Calculated properties

crystal, space group, case, method, remark, result
O on N's site in a stack of monoclinic HfO₂(010) between TiN(001) electrodes, -, "electrode plane in contact with the oxide, interface 1, first shell of 5 Ti, defect coverage 9.4×10¹³ cm⁻²", HSE06, one site in one model, oxygen Bader charge -1.43 e
interstitial O in a stack of orthorhombic Hf0.5Zr0.5O2 between W(001) electrodes with 6.0 more O per nm², -, "in the outermost electrode plane at interface 2, 7.5×10¹³ cm⁻²", LAK, one site in one model, oxygen Bader charge -1.28 e
O on N's site in a stack of orthorhombic Hf0.5Zr0.5O2 between TiN(111) electrodes with 5.6 more O per nm², -, "in the electrode, 3.5 Å from interface 1, coordinated by 6 Ti, 6.3×10¹³ cm⁻²", PBEsol, one site in one model, oxygen Bader charge -1.39 e
O on N's site in a stack of amorphous ZrO₂ between TiN(001) electrodes with 5.2 more O per nm², -, "in the electrode, 4.3 Å from interface 1, coordinated by 6 Ti, 8.6×10¹³ cm⁻²", HSE06, one site in one model, oxygen Bader charge -1.50 e
aluminum nitride, -, substitutional oxygen on the nitrogen site, r2SCAN, -, "Q_Bader(O), q = +1 -1.79 e; Q_Bader(O), q = -1 -1.82 e"
O on N's site in a stack of amorphous Al₂O₃ between TiN(001) electrodes with 5.2 more O per nm², -, "electrode plane in contact with the oxide, interface 1, first shell of 5 Ti, defect coverage 8.6×10¹³ cm⁻²", HSE06, one site in one model, oxygen Bader charge -1.41 e
2H-tungsten disulphide, -, substitutional oxygen on the sulfur site, r²SCAN+rVV10, -, "Q_Bader(O), q = 0 -1.12 e"
O_i in an a-Ta₂O₅ stack with TiN(001) electrodes on both sides, -, "located in the electrode at a distance of 2.2 Å from interface #1, areal concentration 8.6×10¹³ cm⁻²", LAK, one site in one model; the defect moves or rebonds away from this site, oxygen Bader charge -1.45 e
O_i in an m-HfO₂(010) stack with Mo(110) electrodes on both sides, -, "located in the electrode at a distance of 3.4 Å from interface #1, areal concentration 9.4×10¹³ cm⁻²", PBEsol, one site in one model, oxygen Bader charge -1.23 e
α-germanium monotelluride, R3m, interstitial oxygen, r²SCAN+rVV10, -, "Q_Bader(O), q = 0 -1.24 e; Q_Bader(O), q = -2 -1.33 e"
O_N in the TaN(001)/m-HfO₂(001)/TaN(001) stack, -, "in the electrode, 4.3 Å from interface 1, coordinated by 6 Ta, 7.5×10¹³ cm⁻²", HSE06, one site in one model; unstable Bader basins, oxygen Bader charge -1.44 e
O_C in the Ti₃AlC(001)/m-HfO₂(001)/Ti₃AlC(001) stack, -, "in the electrode, 2.1 Å from interface 1, coordinated by 6 Ti, 7.5×10¹³ cm⁻²", HSE06, one site in one model; run without spin, oxygen Bader charge -1.59 e
O_C in the TaC(001)/m-HfO₂(001)/TaC(001) stack, -, "1.1 angstrom from the electrode's outer atomic plane at interface no. 1, bonding partners 1 Hf and 5 Ta, 7.5×10¹³ per square centimetre", PBEsol, one site in one model; the defect moves or rebonds away from this site; includes another atom's leaving its site, oxygen Bader charge -1.29 e
O_i in the Mo(110)/a-SiO₂/Mo(110) stack with 1.8 excess O per nm², -, "located in the electrode at a distance of 3.3 Å from interface #1, areal concentration 8.9×10¹³ cm⁻²", PBEsol, one site in one model, oxygen Bader charge -1.25 e
zinc-blende AlP, F-43m, interstitial O, r2SCAN, -, "Q_Bader(O), q = 0 -1.63 e; Q_Bader(O), q = -2 -1.76 e"
O on N's site in a stack of amorphous SiO₂ between TaN(001) electrodes with 4.0 more O per nm², -, "electrode plane in contact with the oxide, interface 1, first shell of 5 Ta, defect coverage 8.0×10¹³ cm⁻²", HSE06, one site in one model, oxygen Bader charge -1.42 e